DFT results

When a neutral Zn vacancy in CdZnO2 in Pmm2 (under +1% of biaxial strain in the (100) plane (on the ordered crystal's own axes), 32-atom cell, from the pure elements) is calculated with GGA-PBEsol (remark: doubtful: it includes the strain energy of another functional's geometry), the formation energy E_f is 5.4 eV.

We ran GGA-PBEsol on the HfNiSi2 (100) surface in #31 (film 5.7 angstroms in thickness) and found that its surface energy is 1.7 J/m^2.

We ran TPSS on V3Al3Bi2Sb in C2 and found that its net magnetic moment μ is 0.3 Bohr magnetons per atom.

We ran GGA-PBE on Ga substituting for Mg in MgVAs2 in P63/mmc (1 in 8) and found that its near-Fermi-level density of states (DOS, window half-width ≈ 0.4 eV) is 0.453 states/eV per atom, its spin polarisation in the vicinity of the Fermi level is -9.95 %, its total magnetization of the cell is 5.979 μB and its max. atomic spin moment ms is 0.772 μB.

When the c-BP (110) surface (film 8.0 angstroms in thickness) is calculated with HSE06@PBE, the theoretical bandgap is 1.4 eV. Measurements on bulk BP (F-43m) find a band gap of 2.1 eV.

When MoTa3O8 in #8 is calculated with SevenNet-0 (machine-learned potential), the max. Γ phonon freq. (computed cell) is 790.5 cm⁻¹.

We ran GGA-PBE on the antifluorite K2Se (111) surface (film 17.2 angstroms in thickness) and found that its E_vac − E_VBM is 3.4 eV.

We ran HSE06@PBE on the ZrSSe (110) surface in #74 (film 10.7 angstroms in thickness) and found that its theoretical direct gap Eg,dir is 1.591 eV.

We ran TPSS on CaHgGeSb2 in #187 and found that its near-Fermi-level density of states (DOS, window half-width ≈ 0.4 eV) is 0.521 states/eV per atom.

We ran r²SCAN on a sheet of 3R-MoS2 in R3m (1 layer) (remark: doubtful: it includes the strain energy of another functional's geometry) and found that its ΔEf is -1.0 eV per atom.

We ran GGA-PBEsol on the FeB-type HfSi (010) surface (film 9.4 angstroms in thickness) and found that its electron work function is 3.6 eV.

When the SrCu2S2 (100) surface in #139 (film 11.2 angstroms in thickness) is calculated with DFT-LDA, the theoretical direct gap Eg,dir is 0.416 eV.

We ran PET-OMAD-S (machine-learned potential) on AgTeSe2 in #139 and found that its bulk modulus B is 65 GPa.

When I substituting for Cl in LiInAsCl in R3m (1 in 7) is calculated with GGA-PBEsol, the theoretical widest gap in the density of states around EF is 0.853 eV and the theoretical E_LUMO − E_HOMO is 0.853 eV.

When a sheet of Pt3Se4Te2 in P3m1 (2 layers) is calculated with DFT-LDA, the cleavage energy is 0.6 J/m^2.

When neutral O in an interstitial position in Ba4As3 in #220 (28-atom supercell) is calculated with GGA-PBEsol, the maximum atomic displacement in the host lattice is 0.491 Å.

When Si incorporated on the Sb sublattice in SrHfSb2 in #166 (1-in-14 replacement) is calculated with DFT-LDA (remark: doubtful: it includes the strain energy of another functional's geometry), the ΔE_sub is 1.0 eV.

We ran PBE0 on C incorporated on the N sublattice (next to 3 V) in Sb3V3N8 in #146 (1-in-16 replacement) and found that its theoretical E_LUMO − E_HOMO is 1.781 eV, its total magnetization of the cell is 1 μB and its max. atomic spin moment ms is 0.324 μB.

We ran WC on the (001) surface of orthorhombic PtSi in Pnma (9.0 Å film) and found that its electron work function is 4.8 eV. Experimentally, PtSi (Pnma) has a work function of 5.4 eV (300 K).

When the layered LiCoO2 (11-20) surface in #166 (film 8.4 angstroms in thickness) is calculated with MACE-MPA-0 (machine-learned potential), the surface energy is 1.4 J/m^2.

We ran HSE06@PBE on the B1 BaO (110) surface (film 5.9 angstroms in thickness) and found that its theoretical bandgap is 2.3 eV. Experimentally, bulk BaO (rocksalt, Fm-3m) has a band gap of 4.0 eV.

When ThHfPd6 in #194 is calculated with MACE-MPA-0 (machine-learned potential), the elastic stiffness constant C44 is 53.75 GPa, the max. Γ phonon freq. (computed cell) is 187.7 cm⁻¹, the ThPd3–HfPd3 mixing energy (P63/mmc endmembers as reference) is 41.16 meV atom⁻¹, the νH is 0.333, the longitudinal wave velocity of the polycrystalline aggregate is 4.457 km s⁻¹ and the transverse sound velocity vt of the polycrystalline aggregate is 2.229 km s⁻¹.

When Sn4S6TeSe in R3m is calculated with PBEsol+D3(BJ) (remark: doubtful: the gap is so narrow that the bands may be inverted), the electron effective mass is 0.44 m_0.

We ran GGA-PBE on the neutral Si self-interstitial in Si2GeSn in #160 (28-atom supercell) and found that its near-Fermi-level density of states (DOS, window half-width ≈ 0.4 eV) is 0.140 states/eV per atom.